Computed values

Calculations on oxygen trapped by the molybdenum vacancy in orthorhombic Mo2C (No. 60) (O with 5 Mo and 2 C neighbors, incl. Mo vacancy formation, μ_O from H2O with H2 as product, μ_Mo from pure Mo) with r2SCAN (remark: not checked against measurements; a lower form may have been missed) yield a solution energy (without zero-point energy) of 3.36 eV and a solution energy (with zero-point energy) of 3.14 eV.